Computed values

CdGaCl₄ (space group No. 2)
functional: r2SCAN+rVV10 shifted to the HSE06 gap
refractive index in the long-wavelength limit: 1.86
ion-clamped dielectric constant: 3.45
index of refraction at 589 nm: 1.91
Δn (long-wavelength limit): 0.099
birefringence Δn at 589 nm: 0.135
V-number: 21